{"formula": "monoclinic Ga2O3", "case": "substitutional Br impurity at the O site, defect of charge +1 on the 3-coordinated O site shared by two Ga octahedra, phonon scattering by electrons and holes omitted, orientational average", "xc": "HSE06 (partly with r2SCAN force constants) + T-matrix and Boltzmann transport", "remark": "the same calculation in r2SCAN missed its lab check on dopants that give free carriers; the defect's scattering is probably a little low", "lattice thermal conductivity at room temperature for a defect concentration of 1 × 10¹⁷ cm⁻³ [W/m·K]": 16.2, "lattice thermal conductivity at room temperature for a defect concentration of 1 × 10¹⁸ cm⁻³ [W/m·K]": 16.2, "lattice thermal conductivity at room temperature for a defect concentration of 1 × 10¹⁹ cm⁻³ [W/m·K]": 15.9, "lattice thermal conductivity at room temperature for a defect concentration of 1 × 10²⁰ cm⁻³ [W/m·K]": 13.6, "phonon thermal conductivity at room temperature and a defect density of 1 × 10²¹ cm⁻³ [W/m·K]": 7.98}
{"formula": "zinc-blende AsGa", "case": "substitutional Ir impurity at the Ga site, 1 × 10²⁰ cm⁻³ defects in the +1 charge state, 1 unpaired electron each, excluding scattering by free carriers", "xc": "PBEsol (partly with r2SCAN force constants) + T-matrix and Boltzmann transport", "remark": "the same calculation in r2SCAN missed its lab check on dopants that give free carriers; the defect's scattering is probably a little low; leaves out scattering by the defect's spin or reorientation; rough, as its electronic state depends on the k-points", "LTC at room temperature with a 20 nm boundary MFP [W/m·K]": 4.39, "LTC at room temperature with a 100 nm boundary MFP [W/m·K]": 7.41, "LTC at room temperature with a 1000 nm boundary MFP [W/m·K]": 10.6}
{"formula": "4H-CSi", "sg": "P63mc", "case": "substitutional Rh impurity at the C site, 4H polytype, C k site, charge state -1, Rh relaxed off-site, free-carrier scattering neglected, defect concentration 1×10²⁰ cm⁻³", "xc": "r2SCAN + T-matrix and Boltzmann transport", "remark": "this method missed its lab check on dopants that give free carriers; the defect's scattering is probably a little low", "κ_lat perpendicular to c at room temperature [W/m·K]": 148, "phonon thermal conductivity parallel to the c-axis at room temperature [W/m·K]": 132}
{"formula": "C", "sg": "Fd-3m", "case": "interstitial Mg, charge -2, no free-carrier scattering", "xc": "r2SCAN + T-matrix and Boltzmann transport", "remark": "this method missed its lab check on dopants that give free carriers", "lattice thermal conductivity at room temperature for a defect concentration of 1 × 10¹⁷ cm⁻³ [W/m·K]": 2310, "lattice thermal conductivity at room temperature for a defect concentration of 1 × 10¹⁸ cm⁻³ [W/m·K]": 2090, "lattice thermal conductivity at room temperature for a defect concentration of 1 × 10¹⁹ cm⁻³ [W/m·K]": 1240, "lattice thermal conductivity at room temperature for a defect concentration of 1 × 10²⁰ cm⁻³ [W/m·K]": 453}
{"formula": "GaInO4Zn", "sg": "R3m", "case": "substitutional B impurity at the In site, ordered supercell, q = +3, 1 unpaired electron, off-site B, no phonon–carrier scattering, 1×10²⁰ cm⁻³, direction-averaged", "xc": "r2SCAN + T-matrix and Boltzmann transport", "remark": "this method missed its lab check on dopants that give free carriers; leaves out scattering by the defect's spin or reorientation; the real, disordered material conducts heat much less well", "phonon thermal conductivity at room temperature with the defect's mass mismatch but unchanged force constants [W/m·K]": 22.2}
{"formula": "zinc-blende InP", "sg": "F-43m", "case": "interstitial Ni atom, 1 × 10²⁰ cm⁻³ defects in the +1 charge state, 1 unpaired electron each, excluding scattering by free carriers", "xc": "PBEsol (partly with r2SCAN force constants) + T-matrix and Boltzmann transport", "remark": "the same calculation in r2SCAN missed its lab check on dopants that give free carriers; the defect's scattering is probably a little low; leaves out scattering by the defect's spin or reorientation; from a small supercell, whose images affect the defect strongly; sensitive to a small gap between the defect's levels", "lattice thermal conductivity at room temperature with defect scattering from force-constant changes only (defect mass neglected) [W/m·K]": 22.7}
{"formula": "beta-N4Si3", "sg": "P63/m", "case": "interstitial C atom, q = -2, w/o free-carrier scattering, directional avg.", "xc": "HSE06 (partly with r2SCAN force constants) + T-matrix and Boltzmann transport", "remark": "the same calculation in r2SCAN missed its lab check on dopants that give free carriers; the defect's scattering is probably a little low; rough, as it's largely extrapolated to long waves; this method makes the pure crystal's conductivity far too high", "phonon thermal conductivity at room temperature and a defect density of 1 × 10²¹ cm⁻³ [W/m·K]": 30.3}